La-substituted polar orthorhombic HfO2 with La on 6.25% of cation sites and 1.56% of the O sites vacant to compensate it, (111) thin film under +2% biaxial strain, one quasirandom Hf30La2O63 supercell by r2SCAN+rVV10 -> crystallographic density 9.972 g/cm³, effective frequency of the polar lattice vibrations 268 cm⁻¹
polar orthorhombic (Pca21) ZrO2 with Al on 6.25% of the cation sites and compensating vacancies on 1.56% of the O sites, with the dopants filling adjacent cation planes in turn, normal to the polar phase's b axis, stress-free, Zr30Al2O63 cell by r2SCAN+rVV10 -> crystallographic density 5.832 g/cm³, effective frequency of the polar lattice vibrations 288 cm⁻¹
Al-Li compound Al3Li [Pm-3m], random vacancies on the Al sublattice, c = 5.8/100 per lattice site, or 8% relative to Al sites only by GGA-PBEsol -> volumetric mass density 2.14 g/cm³, ΔV/V_0 vs. the defect-free crystal with equal site count (uncertainty ≥ 0.5 percentage points) -1.0 %
polar orthorhombic (Pca21) Hf0.5Zr0.5O2 with Ca on 6.25% of the cation sites and W on 6.25% of the cation sites, stress-free, one quasi-random Hf14Zr14Ca2W2O64 cell by r2SCAN+rVV10 -> crystallographic density 8.098 g/cm³, effective frequency of the polar lattice vibrations 298 cm⁻¹
solid Ti(C11H21Si2)(C5H4SiMe3)Cl2 (C11H21Si2 has SMILES C[Si](C)(C)c1cc[c-]([Si](C)(C)C)c1, C5H4SiMe3 has SMILES C[Si](C)(C)c1cc[cH-]c1), molecular solid, P21/c, 4 f.u. per primitive cell by rev-vdW-DF2 -> dens. 1.294 g/cm³, unique-axis cell parameter 18.440 angstrom
tetragonal (P42/nmc) Hf0.5Zr0.5O2 with Ba on 3.12% of the cation sites and compensating vacancies on 1.56% of the O sites, stress-free, one quasi-random Zr16Hf15BaO63 cell by r2SCAN+rVV10 (remark: the tetragonal cell is distorted, and is tetragonal only on average) -> crystallographic density 8.147 g/cm³, effective frequency of the polar lattice vibrations 251 cm⁻¹
structurally amorphous Ta48Al12C40, formed by rapid cooling of the melt by GGA-PBEsol (remark: some light atoms bonded to each other; one sample is partly crystalline; a learned potential made the glass) -> mass-to-volume ratio m/V 12.2 g/cm³
Ti-substituted Pca2₁ HfO2, 6.25% of cation sites, (111) thin film under +1% biaxial strain, one quasirandom Hf30Ti2O64 supercell by r2SCAN+rVV10 -> crystallographic density 10.115 g/cm³, effective frequency of the polar lattice vibrations 289 cm⁻¹
Ge-substituted Pca2₁ Hf0.5Zr0.5O2, 6.25% of cation sites, (001) thin film under -1% biaxial strain, one quasirandom Hf15Zr15Ge2O64 supercell by r2SCAN+rVV10 -> crystallographic density 8.208 g/cm³, effective frequency of the polar lattice vibrations 309 cm⁻¹
strontium-doped HfO2, monoclinic P21/c polymorph, 3.12% cation-site substitution, 1.56% of O sites vacant as compensation, film constrained in plane to the (111) net of the polar phase, biaxially strained by 0%, own lowest-energy orientation, alloy modeled by one Hf31SrO63 SQS by r2SCAN+rVV10 (remark: the monoclinic phase is strongly distorted) -> crystallographic density 9.800 g/cm³, effective frequency of the polar lattice vibrations 264 cm⁻¹
scandium-doped HfO2, monoclinic P21/c polymorph, 6.25% cation-site substitution, 1.56% of O sites vacant as compensation, zero external stress, random alloy modelled by one Hf30Sc2O63 SQS by r2SCAN+rVV10 -> crystallographic density 9.774 g/cm³, effective frequency of the polar lattice vibrations 347 cm⁻¹
solid Cu(C7H11N2)2 (C7H11N2 has SMILES CC([NH-])=CC1=NCCC1), molecular solid, P-1, 2 f.u. per primitive cell by rev-vdW-DF2 -> dens. 1.492 g/cm³, lowest Γ-point optical phonon wavenumber 29 cm⁻¹
solid Al(C11H13N2O)(Me)2 (C11H13N2O has SMILES CC([O-])=CC(C)=NCc1ccccn1), molecular crystal, space group Pnma, 4 formula units per primitive cell by rev-vdW-DF2 -> dens. 1.234 g/cm³, min(a, b, c) 7.283 angstrom, lattice constant along the cell axis of intermediate length 7.610 angstrom, lattice constant along the longest cell axis 23.927 angstrom
tetragonal (P42/nmc) phase of Hf0.5Zr0.5O2 doped with Sr on 3.12% of cation sites, with 1.56% of the O sites vacant for charge compensation, film constrained in plane to the (111) net of the polar phase, biaxially strained by -2%, own lowest-energy orientation, alloy modeled by one Zr16Hf15SrO63 SQS by r2SCAN+rVV10 (remark: the tetragonal cell is distorted, and is tetragonal only on average) -> crystallographic density 8.148 g/cm³, effective frequency of the polar lattice vibrations 269 cm⁻¹
NiSi (nickel silicide) [Pnma], random vacancies on the Si sublattice, c = 3.1/100 per lattice site, or 6% relative to Si sites only by GGA-PBEsol (remark: a cell changed shape, which a film might not allow) -> volumetric mass density 6.08 g/cm³, ΔV/V_0 vs. the defect-free crystal with equal site count (uncertainty ≥ 0.5 percentage points) -1.9 %
Be-substituted polar orthorhombic HfO2 with Be on 6.25% of cation sites and 3.12% of the O sites vacant to compensate it, zero external stress, random alloy modelled by one Hf30Be2O62 SQS by r2SCAN+rVV10 -> crystallographic density 9.991 g/cm³, effective frequency of the polar lattice vibrations 305 cm⁻¹